rev-vdW-DF2 predicts that Ru(tmm)(CO)3 adsorbed on Ru(10-15) precovered with 11.8 H per nm² (1.69 nm² cell, tmm: trimethylenemethane) (remark: a ligand is bound by another atom than usual) has a net adsorbate charge (Bader partitioning of the electron density) of -1.09 e, a ΔΦ_ads of -0.37 eV and an upper end of the adsorbate's harmonic vibrational spectrum of 3078 cm^-1.
rev-vdW-DF2 predicts that HCHO on CH2CHCHCH2-precovered Mo(110) (1.8 CH2CHCHCH2/nm²) (periodic surface cell of 1.12 square nanometres) (remark: the layer has a lower arrangement that the search missed) has a net adsorbate charge (Bader partitioning of the electron density) of -1.01 e, a ΔΦ_ads of -0.08 eV and an upper end of the adsorbate's harmonic vibrational spectrum of 2917 cm^-1.